Relaxed structures from a DFT study of Cl on Te's site at the Te core of the 30° Shockley partial in ZnTe (F-43m)

They can include metastable forms and reference structures, such as a clean host or a free molecule. Learned potentials proposed many of the starting structures, and made any amorphous part.

The defect in the dipole's cell (ClTe287Zn288, charge +3), relaxed in r2SCAN:
576
Lattice="23.1802 -21.2111 1.0321 21.8721 21.2111 -1.1864 0 0 17.2967" pbc="T T T"
Te 11.88 10.112 -0.548
Zn 29.379 11.032 -0.536
Te 29.368 13.664 -0.5
Te 16.918 6.582 -0.377
Zn 26.924 7.507 -0.412
Te 19.406 10.12 -0.375
Te 26.899 10.143 -0.434
Zn 14.388 10.994 -0.44
Zn 21.904 11.007 -0.374
Te 14.416 13.66 -0.435
Te 21.917 13.658 -0.351
Zn 16.928 14.535 -0.36
Zn 24.411 14.544 -0.388
Zn 24.516 3.968 -0.261
Te 24.448 6.608 -0.345
Zn 19.422 7.468 -0.342
Te 24.455 17.195 -0.313
Zn 19.508 18.093 -0.259
Te 22.041 3.072 -0.235
Te 27.229 -0.461 -0.056
Zn 22.214 0.433 -0.077
Zn 29.664 0.497 -0.075
Te 12.149 -0.587 0
Zn 27.426 -3.112 0.151
Te 30.057 -7.504 0.3
Te 32.582 -3.917 0.283
Zn 12.434 -3.161 0.302
Zn 32.563 -6.61 0.384
Zn 9.989 -6.711 0.553
Te 9.972 -4.08 0.584
Te 40.172 -4.016 0.749
Zn 35.122 -3.139 0.655
Zn 5.07 -3.131 0.794
Te 42.849 -0.46 0.918
Te 5.26 -0.482 0.985
Te 35.368 -0.451 0.95
Zn 40.379 0.455 0.966
Zn 2.785 0.461 1.058
Te 40.566 3.099 1.178
Zn 5.554 3.939 1.343
Zn 35.694 4.097 1.329
Te 35.676 6.709 1.398
Zn 33.17 0.726 1.543
Zn 8.121 7.44 1.537
Te 10.645 2.925 1.639
Te 33.185 3.285 1.596
Zn 30.652 7.565 1.605
Te 30.646 10.187 1.611
Te 13.139 6.55 1.696
Te 28.19 6.637 1.745
Te 15.645 10.111 1.732
Zn 25.648 11.021 1.737
Zn 28.138 14.545 1.681
Zn 13.159 3.885 1.773
Zn 28.225 4.006 1.823
Te 20.695 6.599 1.826
Zn 15.647 7.45 1.774
Zn 23.185 7.486 1.814
Te 23.16 10.132 1.785
Zn 18.15 10.996 1.784
Te 18.173 13.654 1.801
Te 25.65 13.667 1.764
Zn 20.676 14.541 1.817
Te 18.266 3.07 1.884
Te 25.778 3.077 1.909
Zn 20.763 3.953 1.908
Te 20.736 17.196 1.893
Zn 23.236 18.097 1.868
Te 15.94 -0.466 2.072
Te 23.484 -0.459 2.099
Te 30.965 -0.444 2.114
Zn 11.025 0.337 2.149
Zn 18.437 0.432 2.057
Zn 25.955 0.44 2.085
Te 26.193 -18.113 2.304
Zn 21.198 -17.208 2.316
Te 21.158 -3.978 2.26
Te 28.729 -3.976 2.34
Zn 16.152 -3.103 2.29
Zn 23.65 -3.103 2.258
Te 21.255 -14.565 2.391
Te 28.777 -14.617 2.444
Zn 23.759 -13.682 2.384
Te 23.775 -11.033 2.399
Zn 26.281 -10.162 2.428
Zn 18.78 -10.14 2.423
Te 18.741 -7.499 2.392
Te 26.268 -7.506 2.383
Zn 21.236 -6.624 2.353
Zn 28.773 -6.643 2.442
Te 13.689 -4.032 2.442
Zn 31.238 -3.122 2.392
Zn 16.306 -13.646 2.471
Te 31.31 -11.096 2.533
Te 16.283 -11.015 2.499
Zn 13.743 -6.668 2.505
Zn 33.808 -10.191 2.626
Te 33.823 -7.512 2.569
Zn 11.274 -10.176 2.659
Te 11.258 -7.547 2.688
Zn 8.739 -3.19 2.739
Cl 8.736 -0.719 2.731
Zn 36.343 -6.67 2.752
Te 36.397 -3.998 2.819
Te 6.264 -4.013 2.949
Zn 38.934 -3.127 2.914
Te 39.106 -0.464 3.109
Zn 36.672 0.505 3.135
Zn 44.102 0.456 3.094
Te 1.529 -0.46 3.197
Zn 6.508 0.389 3.151
Zn 39.361 4.017 3.354
Te 6.86 2.997 3.491
Te 36.856 3.127 3.464
Zn 34.426 7.572 3.582
Te 9.376 6.543 3.731
Zn 9.404 3.878 3.75
Zn 31.887 4.12 3.778
Te 31.924 6.725 3.752
Zn 11.884 7.456 3.837
Te 11.883 10.126 3.776
Zn 29.384 11.042 3.786
Te 29.378 13.675 3.824
Te 16.935 6.599 3.949
Zn 26.926 7.51 3.911
Te 19.412 10.129 3.949
Te 26.903 10.147 3.89
Zn 14.393 11.001 3.883
Zn 21.909 11.012 3.95
Te 14.417 13.665 3.888
Zn 24.412 14.548 3.939
Te 14.499 3.063 3.969
Te 29.489 3.117 3.991
Zn 17.003 3.952 4.032
Te 24.45 6.609 3.977
Zn 19.436 7.479 3.982
Te 21.918 13.662 3.973
Zn 16.93 14.537 3.963
Te 24.451 17.199 4.019
Te 22.039 3.074 4.083
Zn 24.514 3.969 4.06
Zn 19.506 18.093 4.065
Te 19.721 -0.453 4.233
Zn 14.711 0.433 4.23
Zn 22.206 0.434 4.235
Zn 29.664 0.498 4.249
Te 12.242 -0.512 4.326
Te 27.23 -0.459 4.267
Te 24.929 -3.98 4.437
Zn 19.892 -3.094 4.408
Te 22.428 -18.11 4.468
Zn 24.94 -17.216 4.466
Te 25.006 -14.57 4.542
Te 22.496 -7.501 4.52
Zn 24.995 -6.632 4.532
Te 17.407 -3.979 4.458
Zn 27.426 -3.11 4.474
Te 17.522 -14.557 4.619
Zn 20.021 -13.671 4.56
Zn 27.521 -13.703 4.59
Te 20.023 -11.027 4.581
Te 27.543 -11.046 4.596
Zn 22.522 -10.149 4.557
Te 30.058 -7.509 4.619
Zn 17.486 -6.624 4.554
Te 32.582 -3.918 4.605
Zn 12.431 -3.151 4.591
Zn 15.033 -10.152 4.674
Zn 30.057 -10.183 4.676
Te 15 -7.517 4.66
Zn 32.563 -6.611 4.705
Te 12.534 -11.015 4.807
Zn 9.994 -6.669 4.85
Te 9.967 -4.028 4.882
Zn 35.123 -3.139 4.978
Te 40.171 -4.015 5.072
Zn 5.066 -3.121 5.156
Te 42.841 -0.46 5.237
Te 5.272 -0.474 5.315
Te 35.37 -0.451 5.275
Zn 40.373 0.456 5.286
Zn 2.781 0.458 5.361
Te 40.563 3.099 5.501
Zn 5.555 3.941 5.632
Zn 35.695 4.095 5.653
Te 35.678 6.707 5.721
Zn 33.171 0.726 5.867
Te 33.185 3.285 5.921
Zn 8.114 7.462 5.869
Zn 30.653 7.573 5.929
Te 30.648 10.197 5.935
Te 10.717 3.057 5.981
Te 13.167 6.603 6.024
Zn 28.125 14.519 6.01
Zn 13.231 3.952 6.106
Zn 28.225 4.01 6.146
Te 28.192 6.642 6.069
Zn 15.675 7.481 6.1
Zn 23.192 7.488 6.138
Te 15.658 10.135 6.057
Te 23.16 10.131 6.11
Zn 18.163 11.011 6.108
Zn 25.647 11.012 6.061
Te 18.179 13.665 6.126
Te 25.639 13.654 6.09
Zn 20.681 14.549 6.142
Te 18.29 3.08 6.213
Te 25.777 3.08 6.232
Zn 20.78 3.962 6.234
Te 20.704 6.605 6.151
Te 20.736 17.202 6.219
Zn 23.233 18.107 6.198
Te 16 -0.455 6.398
Te 23.479 -0.455 6.417
Te 30.966 -0.443 6.438
Zn 18.478 0.441 6.384
Zn 25.951 0.442 6.406
Zn 10.979 0.462 6.398
Te 26.195 -18.115 6.619
Zn 21.194 -17.207 6.636
Te 21.158 -3.975 6.581
Zn 16.156 -3.095 6.614
Zn 23.649 -3.1 6.581
Te 21.254 -14.564 6.713
Te 28.776 -14.611 6.748
Zn 23.757 -13.678 6.702
Te 23.775 -11.029 6.72
Zn 26.28 -10.158 6.745
Zn 18.782 -10.139 6.748
Te 18.743 -7.496 6.715
Te 26.268 -7.503 6.704
Zn 21.237 -6.621 6.676
Te 13.685 -4.006 6.747
Te 28.729 -3.973 6.662
Zn 31.239 -3.121 6.714
Zn 16.309 -13.648 6.796
Te 16.287 -11.017 6.825
Zn 13.739 -6.646 6.822
Zn 28.773 -6.639 6.759
Te 31.308 -11.079 6.857
Te 33.824 -7.503 6.892
Zn 33.809 -10.18 6.95
Zn 11.27 -10.144 6.98
Te 11.246 -7.509 7.005
Zn 36.345 -6.665 7.076
Te 36.399 -3.993 7.143
Zn 8.731 -3.194 7.082
Zn 38.936 -3.124 7.239
Te 8.749 -0.613 7.156
Te 6.259 -4.058 7.284
Te 39.11 -0.461 7.435
Zn 44.096 0.459 7.408
Te 1.522 -0.448 7.509
Zn 36.675 0.506 7.46
Zn 6.442 0.509 7.553
Zn 39.362 4.018 7.679
Te 6.811 3.106 7.829
Te 36.857 3.129 7.788
Zn 34.426 7.576 7.901
Zn 9.388 3.904 8.083
Zn 31.887 4.122 8.101
Te 9.374 6.574 8.058
Te 31.924 6.728 8.075
Te 11.886 10.145 8.101
Zn 29.388 11.044 8.115
Zn 11.884 7.478 8.163
Zn 26.93 7.513 8.237
Te 26.906 10.15 8.216
Zn 14.398 11.013 8.209
Te 14.421 13.676 8.213
Te 29.385 13.676 8.152
Te 14.529 3.079 8.298
Te 29.488 3.118 8.314
Te 16.949 6.612 8.275
Te 24.454 6.613 8.303
Zn 19.448 7.488 8.308
Te 19.419 10.137 8.274
Zn 21.915 11.018 8.275
Te 21.922 13.667 8.299
Zn 16.934 14.545 8.289
Zn 24.413 14.555 8.265
Te 24.455 17.205 8.343
Te 22.047 3.078 8.411
Zn 17.027 3.966 8.36
Zn 24.521 3.972 8.386
Zn 19.51 18.1 8.392
Te 12.319 -0.489 8.558
Te 27.226 -0.459 8.591
Te 19.74 -0.449 8.565
Zn 14.78 0.446 8.553
Zn 22.22 0.437 8.565
Zn 29.662 0.498 8.573
Zn 19.897 -3.092 8.733
Te 22.423 -18.107 8.787
Zn 24.934 -17.21 8.78
Te 22.496 -7.499 8.845
Te 17.412 -3.976 8.78
Te 24.928 -3.978 8.761
Zn 27.426 -3.11 8.798
Te 17.524 -14.556 8.945
Te 25.003 -14.564 8.859
Zn 20.024 -13.67 8.884
Zn 27.515 -13.695 8.897
Te 20.025 -11.026 8.906
Te 27.542 -11.038 8.912
Zn 22.525 -10.148 8.882
Te 30.057 -7.492 8.941
Zn 17.487 -6.621 8.877
Zn 24.997 -6.632 8.856
Te 32.583 -3.912 8.929
Zn 12.426 -3.123 8.904
Zn 30.05 -10.16 8.993
Zn 15.033 -10.145 8.995
Te 14.999 -7.51 8.974
Zn 32.565 -6.604 9.029
Te 12.534 -11.01 9.12
Zn 10 -6.656 9.197
Te 9.971 -4.022 9.244
Zn 35.125 -3.136 9.302
Te 40.174 -4.008 9.398
Zn 5.07 -3.108 9.467
Te 5.187 -0.45 9.643
Te 42.854 -0.454 9.567
Te 35.37 -0.448 9.6
Zn 40.382 0.456 9.613
Zn 2.729 0.475 9.699
Te 40.566 3.1 9.825
Zn 5.509 4.008 9.96
Zn 35.694 4.099 9.976
Te 35.677 6.712 10.043
Zn 33.17 0.728 10.191
Te 33.185 3.287 10.244
Zn 8.097 7.511 10.173
Te 10.717 3.055 10.286
Te 13.17 6.615 10.344
Zn 30.654 7.57 10.254
Te 30.65 10.192 10.26
Zn 28.143 14.559 10.327
Zn 13.217 3.965 10.409
Te 28.192 6.64 10.395
Zn 15.678 7.488 10.421
Te 15.66 10.142 10.381
Te 23.167 10.14 10.435
Zn 18.165 11.015 10.432
Zn 25.654 11.028 10.385
Te 25.656 13.673 10.413
Te 18.299 3.083 10.544
Zn 28.226 4.008 10.472
Te 20.708 6.61 10.479
Zn 23.196 7.495 10.463
Te 18.181 13.669 10.451
Zn 20.683 14.553 10.467
Te 20.74 17.206 10.544
Zn 23.239 18.111 10.523
Te 25.778 3.079 10.559
Zn 20.787 3.966 10.561
Te 16.016 -0.453 10.739
Te 23.481 -0.456 10.748
Zn 11.127 0.44 10.664
Zn 18.494 0.444 10.713
Zn 25.953 0.441 10.734
Te 30.965 -0.442 10.762
Te 26.168 -18.096 10.943
Te 21.157 -3.974 10.908
Zn 16.16 -3.095 10.935
Zn 23.65 -3.101 10.907
Zn 21.197 -17.206 10.961
Te 21.258 -14.563 11.038
Zn 23.763 -13.679 11.028
Te 23.778 -11.03 11.045
Te 18.741 -7.495 11.04
Te 26.269 -7.504 11.03
Zn 21.236 -6.621 11.002
Te 28.73 -3.972 10.988
Zn 31.239 -3.119 11.039
Te 28.759 -14.559 11.075
Zn 16.308 -13.644 11.12
Te 16.284 -11.012 11.148
Zn 26.284 -10.161 11.071
Zn 18.781 -10.137 11.072
Zn 13.746 -6.642 11.141
Zn 28.774 -6.64 11.089
Te 13.69 -4.005 11.057
Te 31.303 -11.042 11.176
Te 33.826 -7.494 11.218
Zn 11.276 -10.162 11.302
Zn 33.812 -10.168 11.277
Te 11.262 -7.532 11.327
Zn 36.348 -6.66 11.402
Te 36.4 -3.989 11.469
Zn 8.773 -3.101 11.453
Te 6.298 -4.009 11.595
Zn 38.937 -3.121 11.564
Te 8.839 -0.469 11.629
Te 39.112 -0.459 11.759
Zn 6.425 0.525 11.796
Zn 36.676 0.508 11.784
Zn 44.101 0.459 11.751
Te 1.527 -0.446 11.865
Zn 39.364 4.019 12.003
Te 6.783 3.131 12.121
Te 36.858 3.13 12.111
Zn 34.427 7.574 12.227
Zn 9.347 3.985 12.342
Zn 31.888 4.121 12.426
Te 9.357 6.628 12.351
Te 31.925 6.726 12.4
Te 11.886 10.145 12.426
Zn 29.386 11.045 12.435
Zn 11.881 7.478 12.483
Te 26.905 10.149 12.539
Zn 14.397 11.01 12.535
Te 14.42 13.673 12.539
Te 29.385 13.677 12.469
Te 14.523 3.082 12.604
Te 29.489 3.117 12.639
Te 16.943 6.613 12.599
Te 24.452 6.611 12.628
Zn 19.443 7.489 12.633
Zn 26.928 7.512 12.561
Te 19.417 10.137 12.598
Zn 21.914 11.02 12.599
Te 21.925 13.67 12.622
Zn 16.933 14.542 12.614
Zn 24.419 14.56 12.586
Te 22.044 3.076 12.74
Zn 17.021 3.97 12.683
Zn 24.519 3.971 12.713
Te 24.47 17.211 12.665
Zn 19.508 18.097 12.716
Te 12.374 -0.492 12.902
Te 19.731 -0.45 12.904
Te 27.229 -0.46 12.917
Zn 22.214 0.435 12.895
Zn 14.809 0.469 12.899
Zn 29.664 0.498 12.898
Te 22.42 -18.106 13.117
Zn 24.929 -17.206 13.114
Te 17.406 -3.977 13.108
Te 24.929 -3.981 13.086
Zn 19.893 -3.093 13.059
Zn 27.426 -3.111 13.124
Te 25.004 -14.561 13.192
Zn 20.025 -13.67 13.209
Zn 27.516 -13.685 13.243
Te 20.025 -11.026 13.229
Te 27.542 -11.031 13.248
Zn 22.526 -10.15 13.206
Te 22.497 -7.501 13.169
Zn 17.484 -6.621 13.202
Zn 24.997 -6.635 13.182
Zn 12.447 -3.116 13.222
Te 17.525 -14.555 13.268
Zn 30.055 -10.169 13.335
Zn 15.031 -10.141 13.319
Te 14.995 -7.505 13.302
Te 30.058 -7.497 13.273
Te 32.583 -3.912 13.255
Te 12.534 -11.013 13.45
Zn 32.565 -6.605 13.358
Zn 10.011 -6.692 13.51
Te 10.007 -4.064 13.547
Zn 35.125 -3.136 13.628
Te 40.173 -4.011 13.722
Zn 5.089 -3.1 13.777
Te 42.846 -0.457 13.897
Te 35.372 -0.448 13.923
Zn 10.109 0.402 13.906
Zn 40.377 0.457 13.94
Te 5.279 -0.449 13.972
Zn 2.79 0.464 14.042
Te 40.565 3.101 14.152
Zn 5.521 3.988 14.286
Zn 35.696 4.096 14.301
Te 35.678 6.708 14.368
Zn 33.172 0.726 14.515
Te 10.59 2.995 14.481
Zn 8.116 7.464 14.529
Te 33.186 3.285 14.568
Zn 30.653 7.57 14.578
Te 30.647 10.193 14.583
Zn 28.138 14.542 14.647
Zn 13.143 3.871 14.7
Te 13.13 6.547 14.66
Te 28.191 6.639 14.718
Zn 15.64 7.45 14.744
Te 15.644 10.112 14.705
Zn 25.649 11.02 14.708
Te 25.65 13.664 14.735
Zn 28.226 4.008 14.796
Te 20.699 6.603 14.803
Zn 23.189 7.489 14.788
Te 23.16 10.134 14.759
Zn 18.15 10.998 14.757
Te 18.175 13.656 14.775
Zn 20.678 14.544 14.79
Zn 23.237 18.104 14.84
Te 18.279 3.075 14.87
Te 25.778 3.078 14.883
Zn 20.772 3.959 14.888
Te 20.738 17.199 14.866
Te 15.99 -0.463 15.089
Te 23.481 -0.458 15.074
Te 30.967 -0.444 15.087
Zn 18.474 0.438 15.056
Zn 25.953 0.44 15.058
Te 21.157 -3.977 15.232
Zn 23.649 -3.103 15.231
Te 26.179 -18.104 15.27
Zn 21.197 -17.206 15.291
Zn 21.236 -6.624 15.325
Te 28.73 -3.974 15.314
Zn 16.148 -3.108 15.266
Te 21.256 -14.563 15.364
Te 28.768 -14.579 15.413
Zn 23.761 -13.679 15.358
Zn 16.308 -13.645 15.443
Te 23.777 -11.03 15.372
Zn 26.283 -10.162 15.406
Zn 18.781 -10.139 15.395
Te 18.74 -7.497 15.364
Te 26.269 -7.506 15.358
Zn 28.773 -6.64 15.416
Te 13.675 -4.002 15.402
Zn 31.239 -3.121 15.365
Te 31.308 -11.076 15.515
Te 16.284 -11.013 15.47
Te 33.824 -7.504 15.544
Zn 13.74 -6.638 15.471
Zn 11.274 -10.163 15.631
Zn 33.809 -10.181 15.605
Te 11.256 -7.533 15.663
Zn 36.344 -6.665 15.727
Zn 8.781 -3.172 15.717
Te 36.399 -3.994 15.793
Te 6.294 -4.029 15.911
Zn 38.935 -3.125 15.889
Te 8.988 -0.585 16.002
Te 39.109 -0.462 16.085
Zn 36.674 0.507 16.11
Zn 44.108 0.457 16.069
Te 1.535 -0.452 16.182
Zn 6.539 0.441 16.17
Zn 39.362 4.018 16.328
Te 36.857 3.129 16.437
Te 6.782 3.062 16.454
Zn 34.427 7.569 16.551
Zn 9.345 3.81 16.661
Zn 31.887 4.119 16.749
Te 9.375 6.502 16.698
Te 31.924 6.725 16.724
Zn 11.871 7.439 16.806
Te 14.447 3.039 16.923
Te 29.489 3.116 16.963
Zn 16.965 3.932 16.999
Te 19.732 -0.456 17.228
Zn 14.641 0.41 17.185
Te 22.429 -18.108 17.443
Zn 24.942 -17.214 17.442
Te 17.408 -3.982 17.434
Te 24.929 -3.981 17.411
Zn 19.893 -3.099 17.384
Te 25.006 -14.569 17.518
Zn 20.023 -13.671 17.534
Zn 22.523 -10.15 17.532
Te 22.496 -7.502 17.494
Zn 17.485 -6.626 17.528
Zn 24.996 -6.634 17.506
Te 17.523 -14.556 17.592
Zn 27.521 -13.705 17.577
Te 20.023 -11.027 17.554
Te 27.543 -11.047 17.576
Zn 15.032 -10.147 17.643
Te 14.996 -7.511 17.625
Zn 30.054 -10.176 17.659
Te 12.535 -11.018 17.774
